{"formula": "SrPb3", "sg": "Pm-3m, No. 221", "xc": "WC", "ΔHf [eV atom⁻¹]": -0.4}
{"formula": "TiMoS2Te2", "sg": "P-6m2, No. 187", "xc": "PBE+D3(BJ)", "ΔHf [eV atom⁻¹]": -0.8}
{"formula": "baddeleyite-type TaNO", "xc": "vdW-DF-C09", "remark": "doubtful: it includes the strain energy of another functional's geometry", "ΔHf [eV atom⁻¹]": -2.3}
{"formula": "NbW2S6", "sg": "Cm", "xc": "DFT (LDA)", "remark": "doubtful: it includes the strain energy of another functional's geometry", "ΔHf [eV atom⁻¹]": -1.1}
{"formula": "CsCl-type RuSi", "xc": "DFT (PBEsol)", "ΔHf [eV atom⁻¹]": -0.7, "expt.": "RuSi (phase not stated): formation enthalpy = -84.5 kJ/mol (298 K)"}
{"formula": "BiAsSeTe2", "sg": "R3m, No. 160", "xc": "MACE-MPA-0+D3(BJ) (machine-learned potential)", "ΔHf [eV atom⁻¹]": -0.2}
{"formula": "delta1-MoN", "xc": "DFT (PBE)", "ΔHf [eV atom⁻¹]": -0.3, "expt.": "MoN (phase not stated): formation enthalpy = -17 kcal/mol"}
{"formula": "Zn3CdGe2Si2O12", "sg": "P1", "xc": "DFT (r2SCAN)", "ΔHf [eV atom⁻¹]": -1.9}
{"formula": "Si3Ge3N8", "sg": "R-3m, No. 166", "xc": "SevenNet-0 (machine-learned potential)", "ΔHf [eV atom⁻¹]": -0.4}
{"formula": "TaMoS4", "sg": "Pm", "case": "sheet, 1 layer", "xc": "DFT (LDA)", "remark": "doubtful: it includes the strain energy of another functional's geometry", "ΔHf [eV atom⁻¹]": -1.1}
{"formula": "PbCdHgZn3Se6", "sg": "Cm", "xc": "PET-MAD-S 1.6 (machine-learned potential)", "ΔHf [eV atom⁻¹]": -0.6}
{"formula": "FeTeS", "sg": "Pmn2_1, No. 31", "xc": "MACE-MPA-0 (machine-learned potential)", "remark": "doubtful: it relaxed to a cell whose proportions differ from the given one's by over 8%", "ΔHf [eV atom⁻¹]": -0.2}
{"formula": "KNaTaAsO6", "sg": "F-43m", "xc": "DFT (PBE)", "ΔHf [eV atom⁻¹]": -1.9}
{"formula": "mixed-valence perovskite CsAuI3", "xc": "SevenNet-l3i5 (machine-learned potential)", "ΔHf [eV atom⁻¹]": -0.8}
{"formula": "Sr2H3I", "sg": "P-3m1, No. 164", "xc": "PET-OMat-S+D3(BJ) (machine-learned potential)", "ΔHf [eV atom⁻¹]": -1.0}
{"formula": "AlIn2Ga9Se12", "sg": "P31m, No. 157", "xc": "r²SCAN+D3(BJ)", "remark": "doubtful: it includes the strain energy of another functional's geometry", "ΔHf [eV atom⁻¹]": -0.7}
{"formula": "3R-MoS2", "sg": "R3m", "case": "sheet, 1 layer", "xc": "DFT (LDA)", "remark": "doubtful: it includes the strain energy of another functional's geometry", "ΔHf [eV atom⁻¹]": -1.1}
{"formula": "GdCl3", "sg": "P63/m", "xc": "DFT (PBEsol)", "ΔHf [eV atom⁻¹]": -2.4, "expt.": "formation enthalpy = -245 kcal/mol (298 K)"}
{"formula": "YScInN3", "sg": "Imm2, No. 44", "xc": "DFT (PBEsol)", "remark": "doubtful: it includes the strain energy of another functional's geometry", "ΔHf [eV atom⁻¹]": -1.4}
{"formula": "HfSe3", "case": "two-dimensional structure", "xc": "DFT (PBEsol)", "ΔHf [eV atom⁻¹]": -1.0}
{"formula": "Pb3Si2GeCl18", "sg": "R32, No. 155", "xc": "PBE+D3(BJ)", "ΔHf [eV atom⁻¹]": -1.1}
{"formula": "Ta2WCN2", "sg": "Amm2, No. 38", "xc": "DFT (PBE)", "ΔHf [eV atom⁻¹]": -0.7}
{"formula": "Na3AgC2O6", "sg": "P-6m2", "xc": "PBEsol+D3", "ΔHf [eV atom⁻¹]": -1.6}
{"formula": "B1 LaS", "xc": "PET-OMat-S (machine-learned potential)", "ΔHf [eV atom⁻¹]": -2.2, "expt.": "formation enthalpy = -472.4 kJ/mol (cubic, 298 K)"}